Q: What does HSE give for W3Al8 (C2/m) (remark: doubtful: it includes the strain energy of another functional's geometry)?
A: The energy of formation is -0.21 eV/atom.

Task: estimate the BEEF-vdW result for TiSiO4 (P63mc, No. 186) (remark: doubtful: it includes the strain energy of another functional's geometry).
Answer: energy of formation -2.93 eV/atom

Task: estimate the PET-OMat-S (machine-learned potential) result for SrLaCoH6 (F-43m, No. 216).
Answer: energy of formation -0.50 eV/atom

Task: estimate the r²SCAN result for BaCa2MgSnSiO8 (P3, No. 143).
Answer: energy of formation -2.88 eV/atom

Q: What does GGA-PBEsol give for VMn2Co (Fm-3m, No. 225) (remark: doubtful)?
A: The energy of formation is -0.09 eV/atom.

Task: estimate the LDA result for V12GeAs3 (Fm-3, No. 202) (remark: doubtful: it includes the strain energy of another functional's geometry).
Answer: energy of formation -0.48 eV/atom

Task: estimate the GGA-PBEsol result for Sc6Pt4AlGa (C2/m, No. 12).
Answer: energy of formation -1.02 eV/atom

Q: What does PET-OMat-S (machine-learned potential) give for Ga3Al2N3Sb2 (Cm, No. 8)?
A: The energy of formation is -0.27 eV/atom.